## BaPbCo₂Fe₂F₁₂ (space group Cc, no. 9), ion: F, by: vacancy, directions: 3
a learned potential (on structures that it relaxed and DFT didn't) results
F vacancy migration barrier for 3D diffusion (machine-learning potential): 0.38 eV